Simulation summary

| compound | case | method | remark | result |
|---|---|---|---|---|
| vacuum-separated HfO<sub>2</sub> (-101) slab containing 8 cation layers and constructed from the monoclinic structure (space group P21/c) | with 1 adsorbed HCl per face in a 35 Å² surface unit cell | r2SCAN+rVV10 | not checked against measurements | surface energy (mean of both faces, relative to the crystal and free HCl at 0 K) 0.72 J/m2; relative energy (references: bulk monoclinic P21/c and free HCl, 0 K) 193.8 meV per cation; total-energy change on adsorption per HCl added to the pristine slab (negative if stabilizing) -2.455 eV |
| a free-standing (101) film of 6 cation layers cut from rutile (P42/mnm) TiO2 | 2×1 cell, with 7 H2O taken up on each face per 50 Å² cell | one-shot HSE06 on r2SCAN+rVV10 orbitals and geometries | the same calculation in r2SCAN+rVV10 missed its lab check | surface energy (mean of both faces, relative to the crystal and free H2O at 0 K) -0.67 J/m2; total-energy change on adsorption per H<sub>2</sub>O added to the pristine slab (negative if stabilizing) -0.789 eV |
| a free-standing (11-20) film of 10 cation layers cut from wurtzite (P63mc) ZnO | with 1 × (O replaced by 2 F) on each face per 29 Å² cell | one-shot HSE06 on r2SCAN+rVV10 orbitals and geometries | not checked against measurements | surface energy (mean of both faces, relative to the crystal and free HF and H2O at 0 K) 0.45 J/m2; energy relative to the bulk wurtzite (P63mc) phase and free HF and H2O at 0 K 82.2 meV per cation; E(products) − E(reactants) per O replaced by 2 F when the clean slab reacts with HF and liberates H<sub>2</sub>O -1.066 eV; shift in bulk-based ionization potential from the bare-slab value (averaged over both surfaces) 0.30 eV |
| vacuum-separated Hf<sub>0.5</sub>Zr<sub>0.5</sub>O<sub>2</sub> (100) slab containing 6 cation planes and constructed from the non-centrosymmetric orthorhombic structure (space group Pca2_1) | polar c axis, alternating Hf/Zr planes, 2 × (O → 2 F) per 26 Å² surface cell on each side | HSE06 on r2SCAN+rVV10 geometries | not checked against measurements | surface energy (mean of both faces, relative to the crystal and free HF and H2O at 0 K) -1.09 J/m2; relative energy ΔE with the bulk m-phase (P21/c) and isolated HF and H<sub>2</sub>O at 0 K as reference states -223.3 meV per cation; parent-crystal ΔE vs. bulk monoclinic (P21/c) 66.5 meV per cation; E(products) − E(reactants) per O replaced by 2 F when the clean slab reacts with HF and liberates H<sub>2</sub>O -2.022 eV; E<sub>vac</sub>(P+ face) − E<sub>vac</sub>(P− face) -0.14 eV; shift in bulk-based ionization potential from the bare-slab value (averaged over both surfaces) 1.65 eV |